DFT results

(010) BaPd2SbBi surface (Pmm2), slab thickness = 17.1 Å | PBEsol | DOS near EF (about ±0.2 eV): 0.561 states/eV per atom
mackinawite (FeS) (P4/nmm), sheet, 5 layers | LDA (remark: doubtful) | DOS near EF (about ±0.2 eV): 0.549 states/eV per atom
RuGe2 (ruthenium germanide) (Fm-3m), (111) face, slab thickness = 10.2 Å | PBEsol | DOS near EF (about ±0.2 eV): 0.646 states/eV per atom
CoPtSi2 (cobalt platinum silicide), (010)-cut slab, around 12 Å in thickness, indices relative to the ordered structure's axes, outermost Pt exchanged for Pd | r²SCAN | DOS near EF (about ±0.2 eV): 0.265 states/eV per atom